At the r2SCAN level, PdAu₃Al₄ (Cc) shows a mean separation ⟨d⟩ between gold and its 10 closest neighbors of 2.794 Å and a mean separation ⟨d⟩ between palladium and its 10 closest neighbors of 2.762 Å.